Computed values

Within DFT-LDA, Zr2CO (space group Pmma) is found to have an electronic density of states near the Fermi level (within about 0.2 eV) of 0.254 states/eV per atom.

Within TM, cubic NbCo2Zn (space group Fm-3m, No. 225) is found to have an electronic density of states near the Fermi level (within about 0.2 eV) of 0.507 states/eV per atom, an average Fermi velocity of 2.656 10⁵ m/s, a spin polarization ratio near the Fermi energy of 87.58 % and a highest spin moment of any atom of 0.635 μB.

Within rSCAN, hexagonal ScAgGa (space group P-6m2, No. 187) is found to have an electronic density of states near the Fermi level (within about 0.2 eV) of 0.680 states/eV per atom and an average Fermi velocity of 4.407 10⁵ m/s.

cubic ScNbRu4 (space group F-43m, No. 216) was studied in hybrid DFT (HSE06), where its electronic density of states near the Fermi level (within about 0.2 eV) equals 0.877 states/eV per atom.

Y2AuCu3 (space group P4mm) was studied in DFT (r2SCAN), where its electronic density of states near the Fermi level (within about 0.2 eV) equals 0.367 states/eV per atom, its orientationally averaged unscreened plasma frequency equals 4.301 eV, its ω_p (basal plane) equals 4.659 eV, its ω_p ∥ c equals 3.474 eV, its ρ × λ (directional average) equals 16.83 10⁻¹⁶ Ω m² and its basal-plane ρλ equals 14.48 10⁻¹⁶ Ω m².

Within DFT (r2SCAN), monoclinic Ti2Mo2C3 (space group C2/m, No. 12) is found to have an electronic density of states near the Fermi level (within about 0.2 eV) of 0.361 states/eV per atom.

tetragonal TiGa (space group P4/mmm, No. 123) (on the lattice of TiAl) was studied in OFR2 (remark: doubtful), where its electronic density of states near the Fermi level (within about 0.2 eV) equals 0.793 states/eV per atom.

Within DFT-LDA, orthorhombic Sn3Si2 (space group Imm2, No. 44) (+0.5% uniaxial strain along [010]) is found to have an electronic density of states near the Fermi level (within about 0.2 eV) of 0.072 states/eV per atom.

tetragonal Hf2Au3Ag (space group P4mm, No. 99) was studied in DFT-LDA, where its electronic density of states near the Fermi level (within about 0.2 eV) equals 0.493 states/eV per atom.

Within DFT-LDA, tetragonal NbPtAl2 (space group P4/mmm, No. 123) (+0.75% uniaxial strain along [001]) is found to have an electronic density of states near the Fermi level (within about 0.2 eV) of 0.463 states/eV per atom and an average Fermi velocity of 4.269 10⁵ m/s.

Within DFT-LDA, Sb4AlN5 (space group I-4m2) is found to have an electronic density of states near the Fermi level (within about 0.2 eV) of 0.280 states/eV per atom.

Within DFT (PBEsol), orthorhombic Mg3ZnCd (space group Imm2, No. 44) (at 1.5 GPa) is found to have an electronic density of states near the Fermi level (within about 0.2 eV) of 0.299 states/eV per atom.